{"formula": "RbK2Au3As2", "sg": "R-3m", "xc": "r2SCAN+rVV10 shifted to the HSE06 gap", "refractive index at long wavelengths": 2.99, "electronic permittivity": 8.93, "refractive index at 589 nm": 3.95, "birefringence at long wavelengths": 0.281, "birefringence at 589 nm": 0.907, "onset of direct absorption at 1 per μm [eV]": 1.46}
{"formula": "BiGaRh2S6", "sg": "P21/m", "xc": "r2SCAN shifted to the HSE06 gap", "refractive index at long wavelengths": 3.31, "electronic permittivity": 11.0, "refractive index at 589 nm": 4.32, "birefringence at long wavelengths": 0.319, "birefringence at 589 nm": 0.598, "onset of direct absorption at 1 per μm [eV]": 1.99}